hybrid DFT (HSE06) gives N on O's site next to a vacancy of O in monoclinic ZrO2 (P21/c) (in the lowest form on its migration path) (remark: a rival form or path lies close; not checked against measurements) a relaxation volume (charge -1, Fermi level at the valence band top) of 1.0 Å³ and a relaxation volume (charge -1, Fermi level at the conduction band bottom) of 1.5 Å³.

DFT (r2SCAN) predicts that interstitial C in W (Im-3m) has a relaxation volume (216-site supercell) of 8.5 Å³, a distance from the defect atom to the nearest W atom of 1.94 Å and a Bader charge of the C defect atom of -1.73 e.

r2SCAN (VASP) predicts that O on Si's site at the stacking fault (4,1) on (0001) in silicon carbide (SiC) (P6_3mc, #186) (4H polytype, Zhdanov notation read towards the Si face, charge state 0) has a relaxation volume (far from the fault) of -0.1 Å³.

hybrid DFT (HSE06) gives a nearest-neighbor O_i–O_i pair in beta-silicon nitride (most favourable atomic arrangement for each defect charge) (remark: not checked against measurements) a relaxation volume (charge -2, Fermi level at the valence band top) of 11.6 Å³, a relaxation volume (charge -2, Fermi level at the conduction band bottom) of 7.2 Å³, a slope of the formation energy with tensile biaxial strain in the (001) plane (charge -2, Fermi level at the valence band top) of -310 meV/%, a slope of the formation energy with tensile strain under uniaxial stress along [100] (charge -2, Fermi level at the valence band top, minimum over orientations) of -171 meV/% and a slope of the formation energy with tensile strain under uniaxial stress along [100] (charge -2, Fermi level at the valence band top, maximum over orientations) of -21 meV/%.

DFT (r2SCAN) gives a nearest-neighbor Vac_Hf–Li_i pair in baddeleyite-type hafnium oxide (most favourable atomic arrangement for each defect charge) (remark: not checked against measurements) a relaxation volume (charge -1, Fermi level at the valence band top) of 2.8 Å³, a relaxation volume (charge -1, Fermi level at the conduction band bottom) of 1.9 Å³, a slope of the formation energy with tensile biaxial strain in the (001) plane (charge -1, Fermi level at the valence band top) of -21 meV/% and a slope of the formation energy with tensile strain under uniaxial stress along [100] (charge -1, Fermi level at the valence band top) of -93 meV/%.

RPBE gives Pd_Ni in nickel (Ni) (Fm-3m, #225) (remark: this method missed its lab check) a relaxation volume of 5.2 Å³, a slope of the formation energy with tensile biaxial strain in the (111) plane of -83 meV/% and a slope of the formation energy with tensile strain under uniaxial stress along [100] of -17 meV/%.

hybrid DFT (HSE06) predicts that a nearest-neighbor Si_Ga–Vac_In pair in IGZO (InGaZnO4) (P2/m, #10) (ordered cation arrangement, most stable geometry at each charge q) (remark: not checked against measurements) has a relaxation volume (charge -1, Fermi level at the valence band top) of -1.7 Å³ and a relaxation volume (charge -1, Fermi level at the conduction band bottom) of -5.4 Å³.

HSEsol predicts that Be_Si in α-quartz silica (P3_221, #154) (most favourable atomic arrangement for each defect charge) (remark: not checked against measurements) has a relaxation volume (charge -1, Fermi level at the valence band top) of 4.5 Å³ and a relaxation volume (charge -1, Fermi level at the conduction band bottom) of -12.2 Å³.

DFT (r2SCAN) gives Pd_i in PdAl (P2_13, #198) (lowest-energy non-dumbbell interstitial found, in an open site) a relaxation volume (128-site supercell) of 24.2 Å³ and a Bader charge of the interstitial Pd atom of -1.66 e.

DFT (r2SCAN) predicts that interstitial C in anatase TiO2 (I41/amd) (in the lowest form on its migration path) (remark: not checked against measurements) has a relaxation volume (charge +4, Fermi level at the valence band top) of 15.2 Å³ and a relaxation volume (charge +4, Fermi level at the conduction band bottom) of 13.0 Å³.

hybrid DFT (HSE06) predicts that interstitial He in α-Al2O3 (R-3c) (in the lowest form on its migration path) (remark: not checked against measurements) has a relaxation volume (charge 0) of 3.0 Å³.

DFT (r2SCAN) gives N_i in scandium trialuminide (Al3Sc) (Pm-3m, #221) a relaxation volume (216-site supercell) of 4.9 Å³, a distance from the defect atom to the nearest Al atom of 2.02 Å and a Bader charge of the N defect atom of -2.69 e.